DFT results

Formula; System; Theory; Remark; Thermochemical threshold energy at 0 K [eV]
electron-induced fragmentation of a free Ga(OH) molecule into a singly charged gallium cation, neutral OH and 2 outgoing electrons; -; PBE0-D3(BJ)//ωB97X-D3(BJ); not checked against measurements; 10.58
gas-phase DI channel e⁻ + SeCl₃ → 2e⁻ + SeCl₂⁺ + Cl; -; r²SCAN-D4//ωB97X-D3(BJ); not checked against measurements; 10.52
Zr(OH)⁻ + Cl dissociation channel of electron attachment to an isolated ZrCl(OH) molecule; -; CCSD(T)//ωB97X-D3(BJ); "not checked against measurements; a ground state's spin is unsure"; 4.60
gas-phase dissociative electron attachment e⁻ + Ta(NtBu)(NMe2) → Ta(NtBu)⁻ + NMe2; -; ωB97M-V//ωB97X-D3(BJ); not checked against measurements; 3.25
dissociative electron ionisation of an isolated SiFClI molecule giving neutral SiFCl, I⁺ and 2 outgoing electrons; -; ωB97M-V//ωB97X-D3(BJ); not checked against measurements; 11.38
gas-phase ion-pair formation e⁻ + Ga(O)Me → GaMe⁺ + O⁻ + e⁻; -; B2GP-PLYP-D3(BJ)//ωB97X-D3(BJ); not checked against measurements; 10.86
dissociative electron ionisation of an isolated IO₂ molecule giving neutral IO, O⁺ and 2 outgoing electrons; -; B2GP-PLYP-D3(BJ)//ωB97X-D3(BJ); not checked against measurements; 16.21
gas-phase dissociative electron attachment e⁻ + TiCp → Ti + Cp⁻; -; ωB97M-V//ωB97X-D3(BJ); "not checked against measurements; a ground state's spin is unsure"; 1.60
dissociative electron attachment to gas-phase CFClBr₂ yielding Br⁻ and CFClBr; -; PBE0-D3(BJ)//ωB97X-D3(BJ); not checked against measurements; -0.84
gas-phase DI channel e⁻ + CH₂SiH₃ → 2e⁻ + SiH₂CH₂⁺ + H; parent molecule: silylmethyl radical; B2GP-PLYP-D3(BJ)//ωB97X-D3(BJ); not checked against measurements; 10.95
SnHI₂⁻ + I dissociation channel of electron attachment to an isolated SnHI₃ molecule; -; B2GP-PLYP-D3(BJ)//ωB97X-D3(BJ); not checked against measurements; -0.81
the gas-phase dissociative electron attachment e⁻ + NbF2Cl → NbFCl⁻ + F; -; r²SCAN-D4//ωB97X-D3(BJ); "not checked against measurements; a ground state's spin is unsure"; 5.12
gas-phase dissociative electron attachment e⁻ + SbHMe2 → SbMe2⁻ + H; -; PBE0-D3(BJ)//ωB97X-D3(BJ); not checked against measurements; 1.93
the gas-phase ion-pair formation e⁻ + GaMe3(NMe3) → GaMe2(NMe3)⁺ + CH3⁻ + e⁻; -; r²SCAN-D4//ωB97X-D3(BJ); not checked against measurements; 8.01
gas-phase dissociative ionization e⁻ + BMe(NH3) → B(NH3)⁺ + CH3 + 2 e⁻; -; CCSD(T)//ωB97X-D3(BJ); not checked against measurements; 9.47
F⁻ + ZrHF⁺ ion-pair channel of gas-phase ZrHF₂ under electron impact; -; ωB97M-V//ωB97X-D3(BJ); not checked against measurements; 10.54
gas-phase ion-pair formation e⁻ + AlMe(NH3) → Al(NH3)⁺ + CH3⁻ + e⁻; -; CCSD(T)//ωB97X-D3(BJ); not checked against measurements; 7.87
the gas-phase ion-pair formation e⁻ + TaO2I → TaOI⁺ + O⁻ + e⁻; -; PBE0-D3(BJ)//ωB97X-D3(BJ); not checked against measurements; 13.15
the gas-phase dissociative electron attachment e⁻ + GeCl3(OSiMe3) → GeCl2(OSiMe3) + Cl⁻; -; B2GP-PLYP-D3(BJ)//ωB97X-D3(BJ); not checked against measurements; 0.38
EI fragmentation CH₃CHF + e⁻ → [CH₃]⁺ + CHF + 2e⁻ (gas phase); parent molecule: 1-fluoroethyl radical; r²SCAN-D4//ωB97X-D3(BJ); not checked against measurements; 14.03
the gas-phase ion-pair formation e⁻ + CH2ClI → CHClI⁺ + H⁻ + e⁻; -; PBE0-D3(BJ)//ωB97X-D3(BJ); not checked against measurements; 11.37
gas-phase ion-pair formation e⁻ + GeMe3(NEtMe) → GeMe3⁻ + NEtMe⁺ (rearranged) + e⁻; -; PBE0-D3(BJ)//ωB97X-D3(BJ); not checked against measurements; 7.21
gas-phase dissociative ionization e⁻ + i-C3F7OCH3 → CH3OC(CF3)2 + F⁺ + 2 e⁻; parent molecule: heptafluoroisopropyl methyl ether; r²SCAN-D4//ωB97X-D3(BJ); -; 22.10
dissociative electron ionisation of isolated HfCl₃(NiPr₂) to HfCl₂(NiPr₂)⁺ + Cl + 2e⁻ (cation rearranged); -; B2GP-PLYP-D3(BJ)//ωB97X-D3(BJ); not checked against measurements; 11.49